First-principles data

TaNbPd2 (P4/mmm); r2SCAN; heat of formation -0.3 eV per atom